First-principles data

crystal & method & remark & result \\
\hline
Fd$\bar{3}$m NdMg$_{2}$(111) grown on P6$_{3}$mc AlN(0001)A & r2SCAN+rVV10 & this method failed a lab check: work of separation & work of separation W$_{sep}$ 3.18 J/m² \\
Fm$\bar{3}$m TaC(100) grown on R$\bar{3}$m LiPb(11$\bar{2}$0), fit 2 & r2SCAN+rVV10 & - & work of separation W$_{sep}$ 1.12 J/m²; shortest film–substrate distance 2.21 angstrom; Φ(TaC) − Φ(LiPb) -0.205 eV \\
Pm-3m KMgF3(110) on Amm2 BaTiO3(010), fit 2 & r2SCAN+rVV10 & - & work of separation W$_{sep}$ 2.21 J/m²; shortest film–substrate distance 2.04 angstrom; interface dipole (ID) 0.325 eV \\
F$\bar{4}$3m CdTe(110) grown on F$\bar{4}$3m AgI(110) & r2SCAN+rVV10 & - & work of separation W$_{sep}$ 0.555 J/m²; shortest film–substrate distance 2.71 angstrom; interface dipole (ID) -0.419 eV \\
Pm$\bar{3}$m FeCo(110) grown on Fd$\bar{3}$m MgAl$_{2}$O$_{4}$(110) & r2SCAN+rVV10 & this method failed a lab check: work of separation & work of separation W$_{sep}$ 1.44 J/m² \\
P4$_{2}$/nmc HfO$_{2}$(100) grown on P6$_{3}$mc GaN(11$\bar{2}$0) & r2SCAN+rVV10 & - & work of separation W$_{sep}$ 1.55 J/m²; shortest film–substrate distance 1.90 angstrom; interface dipole (ID) -1.52 eV \\
P2$_{1}$/m V$_{2}$O$_{5}$(001) grown on P$\bar{3}$m1 Pd$_{3}$P$_{2}$S$_{8}$(0001) & r2SCAN+rVV10 & - & work of separation W$_{sep}$ 0.160 J/m²; shortest film–substrate distance 3.06 angstrom; interface dipole (ID) 0.799 eV \\
Fm-3m Au(100) on I-4 ZnIn2Se4(100) & r2SCAN+rVV10 & this method failed a lab check: work of separation & work of separation W$_{sep}$ 0.898 J/m² \\
Pm-3m KMgF3(100) on I4/mcm KN3(112) & r2SCAN+rVV10 & - & work of separation W$_{sep}$ 0.568 J/m²; shortest film–substrate distance 2.19 angstrom; interface dipole (ID) 0.968 eV \\
F$\bar{4}$3m SiGe(110) grown on P2$_{1}$3 OsSi(110) & r2SCAN+rVV10 & - & work of separation W$_{sep}$ 2.74 J/m²; shortest film–substrate distance 2.27 angstrom; interface dipole (ID) -0.643 eV \\
P6$_{3}$/mmc PtSb(10$\bar{1}$0) grown on P2$_{1}$/c HfO$_{2}$(10$\bar{1}$) & r2SCAN+rVV10 & this method failed a lab check: work of separation & work of separation W$_{sep}$ 0.562 J/m² \\
F$\bar{4}$3m BN(110) grown on Fm$\bar{3}$m BaTe(100) & r2SCAN+rVV10 & - & work of separation W$_{sep}$ 0.389 J/m²; shortest film–substrate distance 2.69 angstrom; interface dipole (ID) 0.660 eV \\
Pm$\bar{3}$m RuAl(100) grown on Pnma SrHfO$_{3}$(010) & r2SCAN+rVV10 & this method failed a lab check: work of separation & work of separation W$_{sep}$ 2.97 J/m² \\
Pm$\bar{3}$n W(110) grown on Pm$\bar{3}$m KTaO$_{3}$(110) & r2SCAN+rVV10 & this method failed a lab check: work of separation & work of separation W$_{sep}$ 1.92 J/m² \\
Fm$\bar{3}$m AgBr(100) grown on I4/mmm Ba$_{2}$ZrO$_{4}$(001) & r2SCAN+rVV10 & - & work of separation W$_{sep}$ 0.906 J/m²; shortest film–substrate distance 2.35 angstrom; interface dipole (ID) 3.01 eV \\
Pm$\bar{3}$m KZnF$_{3}$(100) grown on C2/c Li$_{3}$TaO$_{4}$(001) & r2SCAN+rVV10 & - & work of separation W$_{sep}$ 1.94 J/m²; shortest film–substrate distance 1.94 angstrom; interface dipole (ID) -0.0995 eV \\
P-6m2 WC(10-10) on Pm-3m Ni3Ge(100), fit 3 & r2SCAN+rVV10 & - & work of separation W$_{sep}$ 5.45 J/m²; shortest film–substrate distance 1.82 angstrom; Φ(WC) − Φ(Ni$_{3}$Ge) 0.558 eV \\
Cmc2$_{1}$ Sr$_{2}$Nb$_{2}$O$_{7}$(010) grown on F$\bar{4}$3m InP(100) & r2SCAN+rVV10 & - & work of separation W$_{sep}$ 0.643 J/m²; shortest film–substrate distance 2.24 angstrom; interface dipole (ID) -0.643 eV \\
Pnma CaSnO$_{3}$(010) grown on C2/m Al$_{2}$O$_{3}$(100) & r2SCAN+rVV10 & - & work of separation W$_{sep}$ 2.24 J/m²; shortest film–substrate distance 1.88 angstrom; interface dipole (ID) -0.235 eV \\
Pm$\bar{3}$m BaSnO$_{3}$(110) grown on Amm2 KNbO$_{3}$(010), fit 2 & r2SCAN+rVV10 & - & work of separation W$_{sep}$ 2.97 J/m²; shortest film–substrate distance 2.02 angstrom; interface dipole (ID) 0.156 eV \\
Fm-3m Rh(110) on Fm-3m MgO(100), fit 2 & r2SCAN+rVV10 & this method failed a lab check: work of separation & work of separation W$_{sep}$ 1.21 J/m² \\
I4/mmm HfH$_{2}$(112) grown on P6$_{3}$mc AlN(10$\bar{1}$0), fit 2 & r2SCAN+rVV10 & this method failed a lab check: work of separation & work of separation W$_{sep}$ 3.21 J/m² \\
P63/mmc Ti(10-11) on P63/mmc Os(10-10) & r2SCAN+rVV10 & - & work of separation W$_{sep}$ 6.39 J/m²; shortest film–substrate distance 2.50 angstrom; Φ(Ti) − Φ(Os) -1.11 eV \\
P4/mmm TaRu(101) on P63mc AlN(11-20) & r2SCAN+rVV10 & this method failed a lab check: work of separation & work of separation W$_{sep}$ 3.07 J/m² \\
Fm$\bar{3}$m KF(100) grown on Fm$\bar{3}$m PbSe(100) & r2SCAN+rVV10 & - & work of separation W$_{sep}$ 0.267 J/m²; shortest film–substrate distance 2.73 angstrom; interface dipole (ID) -1.15 eV \\
Pmmn Cu$_{3}$Al(100) grown on P$\bar{3}$m1 PtS$_{2}$(0001) & r2SCAN+rVV10 & this method failed a lab check: work of separation & work of separation W$_{sep}$ 1.15 J/m² \\
Pt(111)/La$_{2}$O$_{3}$(0001) & r2SCAN+rVV10 & this method failed a lab check: a work of adhesion's change between two substrates & work of separation W$_{sep}$ 1.39 J/m²; work of adhesion (lesser of the work of separation and twice the metal surface energy) 1.39 J/m²; contact angle θ 110 degrees \\
P-3m1 TiSe2(0001) on P63/mmc Ho(0001) & r2SCAN+rVV10 & - & work of separation W$_{sep}$ 3.10 J/m²; shortest film–substrate distance 2.89 angstrom; Φ(TiSe$_{2}$) − Φ(Ho) 2.22 eV \\
P6/mmm YSi2(10-11) on Pmc21 AlGaN2(010) [wurtzite (10-10)] & r2SCAN+rVV10 & this method failed a lab check: work of separation & work of separation W$_{sep}$ 1.93 J/m² \\
Ta(110) on SrHfO3(001) (orthorhombic perovskite structure) & r2SCAN+rVV10 & this method failed a lab check: a work of adhesion's change between two substrates & work of separation W$_{sep}$ 2.17 J/m²; work of adhesion (lesser of the work of separation and twice the metal surface energy) 2.17 J/m²; contact angle θ 104 degrees \\
I4$_{1}$/amd TiO$_{2}$(112) grown on P$\bar{3}$1m CaSb$_{2}$O$_{6}$(10$\bar{1}$2) & r2SCAN+rVV10 & - & work of separation W$_{sep}$ 1.13 J/m²; shortest film–substrate distance 1.80 angstrom; interface dipole (ID) -0.120 eV \\
R$\bar{3}$c AlF$_{3}$(10$\bar{1}$1) grown on R$\bar{3}$ CaPdF$_{6}$(01$\bar{1}$2) & r2SCAN+rVV10 & - & work of separation W$_{sep}$ 0.821 J/m²; shortest film–substrate distance 1.82 angstrom; interface dipole (ID) 1.93 eV \\